Calculated properties

Crystal, Symmetry, System, Functional, Result
CaSc₂Sn₂, P4mm, under 8 GPa, GGA-PBEsol, lattice constant a 4.404 Å; lattice constant c 7.085 Å; density 4.439 g/cm³; mean distance to the nearest neighbour 2.809 Å; shortest distance from Sn to its first shell of neighbours 2.765 Å; longest distance from Sn to its first shell of neighbours 2.921 Å
W3MoS4Se4, Cm, -1.6% biaxial strain in the (100) plane, PBE+D3(BJ), lattice constant a 25.73 Å; lattice constant b 3.164 Å; lattice constant c 5.469 Å; density 8.297 g/cm³; mean distance to the nearest neighbour 2.436 Å; shortest distance from S to its first shell of neighbours 2.388 Å